Computed values

At the r2SCAN level, an O atom (of a hydroxyl; neighbours Zn at 1.99 Å (which has 5 O), Ga at 2.01 Å (5 O), Zn at 2.25 Å (4 O); H at 0.989 Å; 0.99 Å from the defect) at interstitial H (charge +1; as a hydroxyl; nearest metals Ga at 2.5 Å, Zn at 2.5 Å, Zn at 2.7 Å, Ga at 2.7 Å and Ga at 2.8 Å) in amorphous-phase InGaZnO4 (remark: such values missed their lab check; a learned potential made the glass; includes a lasting rearrangement of the glass) shows an electric quadrupole coupling constant C_Q of the O-17 nucleus of -4.82 MHz and a quadrupole asymmetry parameter η of 0.80.